α-quartz SiO2 [P3221], N on O's site, net spin 1 μB at charge 0 and 0 μB at charge -1 by HISS => configuration-coordinate difference ΔQ between the q = 0 and q = -1 equilibrium geometries 1.69 amu^½ Å, maximum atomic displacement between charge states 0 and -1 0.14 Å
tetragonal P42/nmc phase of Hf0.5Zr0.5O2 with 3.12% of the O sublattice left vacant without charge compensation, coherent with the (111) plane of the polar phase at 0% biaxial strain, in its own most stable orientation, one SQS supercell (Hf16Zr16O62) by DFT (LDA) (remark: the same calculation in r2SCAN+rVV10 missed its lab check) => εr^S (static, mean) 48.3, static permittivity normal to the film at fixed strain, with its fourfold axis at about 55° to the film's normal 50.6, lowest principal static κ at fixed strain 19.5, ε2^S (static, ε1^S ≤ ε2^S ≤ ε3^S, principal values) 56.0, maximum principal value of the clamped static dielectric tensor (constant strain) 69.4
indium gallium oxide (amorphous, 1 In per 2 Ga), Ga atom (bonded to 4 O; 3.92 Å from the defect) at interstitial H (charge -1; as H on metal; nearest metals In at 1.8 Å, In at 2.0 Å, Ga at 2.8 Å, In at 3.0 Å and In at 3.6 Å) by HSE06 on r²SCAN geometries (remark: such values missed their lab check; a learned potential made the glass; usually not the lowest form at this charge; includes a lasting rearrangement of the glass) => nuclear quadrupole coupling constant C_Q of ⁷¹Ga -9.9 MHz
isolated neutral P–Ta atom pair, lowest electronic state identified by scalar-relativistic r²SCAN => highest occupied molecular orbital energy at a separation of 2 Å -5.40 eV